DFT results

N6Nb5Ta3 [Amm2, #38]; HSEsol; cell volume per atom 11 Å³/atom
AlB2-type YB2 [P6/mmm], Ag substituting for Y, 1 in 8; r2SCAN+SOC; density of electronic states g(E) within roughly 0.4 eV on either side of the Fermi level 0.234 states/eV per atom
CrPd3Cu3, (0001) film, about 11 Å thick (on the ordered crystal's own axes), with V for the outermost Cr; HISS (remark: doubtful: the cells may be in different spin or electronic states, so their differences needn't come from the stated change); net magnetic moment μ 0.5 μB/atom
CScSnZr [P-6m2, #187]; PBEsol; K0 119 GPa